First-principles data

compound  case  method  remark  molecular E_ads, negative for exothermic adsorption [eV]
methylated amorphous SiO2 (a model of SiOCH), with 2.8 Si-CH3 and 1.4 OH per nm²  hexamethyldisilazane adsorbed, 1.45 nm² cell  HSE06-D3(BJ)//r²SCAN+rVV10  not checked against measurements; one patch of a glass that a learned potential made; the slab may have a lower form  -1.14
bare Ru(0001)  HfCl4 adsorbed on a full inhibitor layer of bis(dimethylamino)dimethylsilane (bound by SiMe2(NMe2)2 → SiC6H17N2* + ½ H2; 1.9 per nm²), 1.57 nm² cell  r²SCAN+rVV10  not checked against measurements  -0.86
bare Cu(111) slab  tetraisopropoxohafnium adsorbed on a full inhibitor layer of acetylacetone (enol) (bound by Hacac → C5H7O2* + ½ H2; 2.7 per nm²), less one molecule per cell,, A = 1.48 nm² per cell  rev-vdW-DF2//r²SCAN+rVV10  not checked against measurements  -0.65
amorphous Si3N4 with 4.3 NH2 and 4.3 NH per nm²  Hf(NO3)4 adsorbed on a full inhibitor layer of acetic acid (bound by AcOH + NH2* → C2H3O2* + NH3; 4.3 per nm²), less one molecule per cell,, 1.16 nm² cell  ωB97M-V//r²SCAN+rVV10  not checked against measurements; one patch of a glass that a learned potential made; the slab has a lower form  -1.62
bare W(110) slab  butylamine adsorbed, A = 1.13 nm² per cell  rev-vdW-DF2//r²SCAN+rVV10  this method missed its lab check on desorption  -1.60
non-crystalline Al2O3 with 7.2 surface OH groups per square nanometer  (2,4-dimethylpentadienyl)(ethylcyclopentadienyl)ruthenium adsorbed, A = 1.11 nm² per cell  HSE06-D3(BJ)//r²SCAN+rVV10  not checked against measurements; one patch of a glass that a learned potential made; the slab has a lower form  -1.37